Computed values

formula  space group  case  experiment  functional  result
cubic BeCd₃O₄  P4̄3n  -  -  r2SCAN  theoretical density 6.96 g/cc; E_hull (compound itself excluded from the hull) 190 meV/atom; cohesive energy 3.79 eV atom⁻¹
triclinic Mn₂O₅Te  P1̄  -  -  r²SCAN+U+rVV10  theoretical density 5.04 g/cc; E_hull (compound itself excluded from the hull) 53 meV/atom
monoclinic CuErO₆Y₂  C2/m  -  -  r2SCAN  theoretical density 6.20 g/cc; E_hull (compound itself excluded from the hull) 47 meV/atom
rhombohedral Na₅Sb₃Sc₂Se₁₀  R3̄m  non-spin-polarized  -  r²SCAN+rVV10  theoretical density 4.67 g/cc; cohesive energy 3.64 eV atom⁻¹
wolframite-type scandium tantalate  -  -  -  r2SCAN  theoretical density 6.89 g/cc; cohesive energy 7.37 eV atom⁻¹
hexagonal NiPdTe₃  P6₃mc  non-spin-polarized  -  r²SCAN+rVV10  theoretical density 8.26 g/cc; cohesive energy 3.64 eV atom⁻¹; density of states at the Fermi level 0.619 per eV per atom
orthorhombic CGeLa₃  Pnma  -  -  r2SCAN  theoretical density 6.49 g/cc; E_hull (compound itself excluded from the hull) 49 meV/atom; cohesive energy 5.20 eV atom⁻¹; density of states at the Fermi level 0.57 per eV per atom
Bi2TiO5  Cmc21  -  -  r2SCAN  theoretical density 7.31 g/cc; E_hull (compound itself excluded from the hull) 14 meV/atom; cohesive energy 5.00 eV atom⁻¹
hexagonal Bi₂Cr₁₂CsNb₁₆Si₆V₉  P6̄m2  -  -  r2SCAN  theoretical density 7.31 g/cc; E_hull (compound itself excluded from the hull) 127 meV/atom; cohesive energy 4.97 eV atom⁻¹; density of states at the Fermi level 0.74 per eV per atom
trigonal Al₂Mg₂S₃Te₂  P3̄m1  -  -  r²SCAN+rVV10  theoretical density 3.49 g/cc; E_hull (compound itself excluded from the hull) 34 meV/atom; cohesive energy 3.98 eV atom⁻¹
rhombohedral La₆SnTe₇  R3  -  -  r²SCAN+rVV10  theoretical density 6.78 g/cc; E_hull (compound itself excluded from the hull) -16 meV/atom; cohesive energy 5.09 eV atom⁻¹
NaCaLa4Pt6As6  C2  -  -  r2SCAN  theoretical density 9.28 g/cc; E_hull (compound itself excluded from the hull) 24 meV/atom; cohesive energy 5.16 eV atom⁻¹; density of states at the Fermi level 0.37 per eV per atom
SiC  P3  -  SiC (phase not stated): cohesive energy 6.141 eV per atom; SiC (α, P63mc): density 3.17 g/cm³ (ceramic, sintered with B and Al additions, about 99% dense)  r2SCAN  theoretical density 3.18 g/cc; E_hull (compound itself excluded from the hull) 61 meV/atom; cohesive energy 6.38 eV atom⁻¹
orthorhombic GaLu₄Te₃  Cmmm  -  -  PBEsol  theoretical density 9.22 g/cc; E_hull (compound itself excluded from the hull) 22 meV/atom; density of states at the Fermi level 0.35 per eV per atom
triclinic HfLa₇Ni₈O₃₂  P1  -  -  r²SCAN+U  theoretical density 5.97 g/cc; E_hull (compound itself excluded from the hull) 180 meV/atom
trigonal P₂S₂₇Ti₁₃  P3  non-spin-polarized  -  HSE06+D3  theoretical density 3.44 g/cc
cubic Al₂B₆Ir₈Ni₁₃  Fm3̄m  -  -  r2SCAN  theoretical density 12.62 g/cc; E_hull (compound itself excluded from the hull) 34 meV/atom; cohesive energy 5.87 eV atom⁻¹; density of states at the Fermi level 0.64 per eV per atom
SrHf12S8  P2/m  -  -  r2SCAN  theoretical density 9.41 g/cc; E_hull (compound itself excluded from the hull) 72 meV/atom; cohesive energy 6.17 eV atom⁻¹; density of states at the Fermi level 0.15 per eV per atom
monoclinic Ge₆Lu₂Pt  C2/m  -  -  r2SCAN  theoretical density 9.40 g/cc; E_hull (compound itself excluded from the hull) 17 meV/atom; cohesive energy 4.74 eV atom⁻¹; density of states at the Fermi level 0.18 per eV per atom
Y3NbO7  I213  -  -  r2SCAN  theoretical density 5.37 g/cc; E_hull (compound itself excluded from the hull) 109 meV/atom; cohesive energy 7.06 eV atom⁻¹
tetragonal As₄CdHgSi₂  I4̄  -  -  r2SCAN  theoretical density 5.79 g/cc; E_hull (compound itself excluded from the hull) 19 meV/atom; cohesive energy 2.91 eV atom⁻¹
Bi2MgO6  Pbcn  -  -  r2SCAN  theoretical density 7.95 g/cc; E_hull (compound itself excluded from the hull) 73 meV/atom; cohesive energy 3.92 eV atom⁻¹
TiGe2O6  Pnnm  -  -  r2SCAN  theoretical density 5.51 g/cc; E_hull (compound itself excluded from the hull) 10 meV/atom; cohesive energy 5.59 eV atom⁻¹
tetragonal PaPbPd₆  P4/mmm  -  -  r2SCAN  theoretical density 12.94 g/cc; E_hull (compound itself excluded from the hull) -4 meV/atom; cohesive energy 4.80 eV atom⁻¹; density of states at the Fermi level 0.62 per eV per atom
cubic MgMo₂O₄  Fd3̄m  -  -  r²SCAN+U  theoretical density 5.49 g/cc; E_hull (compound itself excluded from the hull) -4 meV/atom
trigonal silicon  P3̄m1  -  Si (diamond structure, Fd-3m): cohesive energy 4.63 eV per atom; Si (phase not stated): density 2.33 g/cm³ (77 K)  r2SCAN  theoretical density 2.17 g/cc; E_hull (compound itself excluded from the hull) 113 meV/atom; cohesive energy 4.56 eV atom⁻¹
CsBe5Hf6AsTe6  P-62m  -  -  r²SCAN+rVV10  theoretical density 7.08 g/cc; E_hull (compound itself excluded from the hull) 131 meV/atom; cohesive energy 4.79 eV atom⁻¹; density of states at the Fermi level 0.48 per eV per atom
tetragonal Ba₄LaO₈Sr₃  I4/mmm  -  -  r²SCAN+rVV10  theoretical density 5.89 g/cc; E_hull (compound itself excluded from the hull) 88 meV/atom; cohesive energy 5.49 eV atom⁻¹; density of states at the Fermi level 0.16 per eV per atom
Rb2Ag2HfTe4  P42/mcm  -  -  r2SCAN  theoretical density 5.57 g/cc; E_hull (compound itself excluded from the hull) -18 meV/atom; cohesive energy 3.41 eV atom⁻¹
NaCl-type barium oxide  -  -  density 5.992 g/cm³, cohesive energy 5.15 eV per atom (from formation heats)  r²SCAN+rVV10  theoretical density 6.06 g/cc; cohesive energy 5.37 eV atom⁻¹
tetragonal Ba₂LaNb₂O₁₂Ru₂Sr  P4₂/nnm  -  -  r2SCAN  theoretical density 6.89 g/cc; E_hull (compound itself excluded from the hull) 57 meV/atom; cohesive energy 6.21 eV atom⁻¹; density of states at the Fermi level 0.28 per eV per atom
Mn4Si7  P-4c2  -  density 5.186 g/cm³ (tetragonal Mn4Si7 type)  r2SCAN  theoretical density 5.39 g/cc; E_hull (compound itself excluded from the hull) 18 meV/atom; cohesive energy 4.39 eV atom⁻¹